Calculated properties

crystal & space group & system & theory & wavenumber of the lowest-lying optical phonon at the Brillouin zone centre (negative if imaginary) [cm-1] \\
\hline
Co2NiGa & F-43m & - & GGA-PBEsol & 177.5 \\
CaAgO$_{2}$ & P4/mmm, tetragonal & keeping the SrAgO$_{2}$ lattice & r²SCAN & -102.3 \\